At the HSE06 (relaxed in HSE06) level, a-In-Mg-Zn-O (In:Mg:Zn = 3:1:2) containing an H_i defect (averaged over sites) (remark: a learned potential made the glass; probably too shallow; leaves out levels buried in the valence band, so may be too shallow) shows a filled Kohn-Sham defect level of H relative to the conduction band minimum (CBM) in the -1 charge state of -1.78 eV. According to HISS, a-In-Hf-Zn-O (In:Hf:Zn = 3:1:2) containing an H_i defect (averaged over sites) (remark: a learned potential made the glass; leaves out levels buried in the valence band, so may be too shallow) has a filled Kohn-Sham defect level of H relative to the conduction band minimum (CBM) in the -1 charge state of -3.13 eV.